Calculated properties

Task: estimate the DFT (PBE) result for Er2Ir3PtSi4 (P-4m2).
Answer: bulk elastic modulus 178 GPa

Q: What does r²SCAN+rVV10 give for InSbS<sub>3</sub> (No. 62)?
A: The mean atomic volume is 23.7 Å³ per atom.

Q: What does DFT (r2SCAN) give for U4BC4 (I4/mmm)?
A: The mean atomic volume is 14.3 Å³ per atom.

Q: What does hybrid DFT (HSE06) give for ZnBa<sub>2</sub>TeO<sub>6</sub> (No. 166)?
A: The magnetization M is 0.00 μ_B/atom.

Task: estimate the r²SCAN+rVV10 result for Cs2SeCl6 (P42/m).
Answer: mass per unit volume 2.81 g/cm^3 and atomization energy per atom 2.69 eV/atom

Task: estimate the DFT (r2SCAN) result for CrMn3Co2Ge2 (P-4m2).
Answer: magnetization M 0.62 μ_B/atom

Task: estimate the DFT (r2SCAN) result for BeLi<sub>4</sub>N<sub>2</sub> (No. 166).
Answer: modulus of rigidity 51 GPa and E-modulus 124 GPa

Q: What does DFT (r2SCAN) give for Pb2ZnWO6 (Fm-3m)?
A: The heat of formation is -1.77 eV/atom.